| Formula | Symmetry | Case | Method | Remark | Result |
|---|---|---|---|---|---|
| La2TiRh4Si3 (lanthanum titanium rhodium silicide) | C222 | Pb on the Si site (4-fold site), 1 of 9 replaced | r2SCAN | - | a-axis lattice constant 5.890 Å; unit cell dimension b 5.889 Å; unit-cell edge length c 10.55 Å; ⟨d⟩ from the doped site to its 4 NNs 2.737 Å; ΔV/V (per-atom volumes) 2.260 % |
| intermetallic Ti2Rh3 | I4/mmm | (001) face, 22.4-Å-thick slab | HSE06 | - | WF 4.2 eV |
| intermetallic SrPtZn | P4/nmm | - | PBEsol | - | elastic constant C33 79.68 GPa; elastic constant C44 33.84 GPa; Poisson's ratio (Hill) 0.332; polycrystalline longitudinal sound velocity 3.274 km/s; transverse sound velocity vt of the polycrystalline aggregate 1.641 km/s; Debye temperature from elastic constants 195.0 K |
| scheelite gadolinium niobate | - | (001) face, 5.5-Å-thick slab | PBEsol+SOC | - | magnetic moment 1.2 Bohr magnetons per atom |
| silver aluminate | P6_3/mmc | S on the O site, 1 of 16 replaced | LDA | doubtful: it includes the strain energy of another functional's geometry | substitutional energy 4.3 eV |
| TaTi3C4 (tantalum titanium carbide) | Cmmm | neutral C monovacancy (next to 1 Ta and 5 Ti), periodic cell with 48 atoms | r2SCAN | - | mean outward NN displacement Δr around the defect 0.114 Å; displacement d_max of the most displaced host atom 0.122 Å |
| Y2OS2 | P2_1/c | Br on the S site (5-fold site), 1 of 16 replaced | r2SCAN | - | a-axis lattice constant 8.337 Å; unit cell dimension b 6.902 Å; unit-cell edge length c 6.856 Å; ⟨d⟩ from the doped site to its 5 NNs 2.979 Å; ΔV/V (per-atom volumes) 0.818 % |
| MnCu2Ga | Fm-3m | (110) surface, 8.3 Å film | BEEF-vdW | doubtful: it includes the strain energy of another functional's geometry | surface energy σ 1.2 J/m2 |
| rhombohedral KNbO3 | R3m | Mg substituting for Nb, 14.3% Mg | RS-DDH | doubtful: the moment doesn't fit the electron count, so bands are partly filled on this k-mesh | calculated widest DOS gap near the Fermi level EF 3.259 eV; calculated highest occupied to lowest unoccupied eigenvalue gap 0.000 eV; total spin magnetic moment of the cell 1.5 μ_B; largest atomic spin magnetic moment 0.092 μ_B |
| Sr2ZrSnO6 (strontium zirconium tin oxide) | P2_1/c | In on the Sn site, 1 of 4 replaced | PBEsol | - | calculated widest DOS gap near the Fermi level EF 3.986 eV; calculated highest occupied to lowest unoccupied eigenvalue gap 0.000 eV |
| TaCo | P63/mmc | - | HSE06 | - | density of states N(E) averaged over approximately EF ± 0.4 eV 0.846 states/eV per atom |
| intermetallic RuPt | R-3m | (11-20) face, 8.1-Å-thick slab | LDA | doubtful: it includes the strain energy of another functional's geometry | surface energy σ 2.9 J/m2 |
| Ti4AlSiN2 | P-6m2 | - | OFR2 | - | density of states N(E) averaged over approximately EF ± 0.2 eV 0.457 states/eV per atom |
| SrRhO6At | P312 | - | HSE06 | - | calculated E_gap 1.9 eV |
| Ti3GaC | Pm-3m | neutral C vacancy, 40-atom cell | PBEsol | - | density of states N(E) averaged over approximately EF ± 0.4 eV 0.767 states/eV per atom |
| InGaWO6 (indium gallium tungsten oxide) | P-42_1m | - | PBEsol | - | me* 0.60 m_e |